DFT results

compound & space group & functional & result \\
\hline
ReVS2Se2 & P-6m2, no. 187 & PBE+D3(BJ) & density ρ 7.452 g/cc; average nearest-neighbour interatomic distance 2.433 angstrom; cell parameter a 3.172 angstrom; cell length c 11.74 angstrom; mean distance d_avg of the 6 nearest atoms from the Re site 2.524 angstrom \\
TiSnS4 & Cmmm, no. 65 & GGA-PBEsol & density ρ 3.884 g/cc; average nearest-neighbour interatomic distance 2.424 angstrom; cell parameter a 8.276 angstrom; b-axis length 8.386 angstrom; cell length c 3.633 angstrom; mean distance d_avg of the 6 nearest atoms from the Ti site 2.408 angstrom \\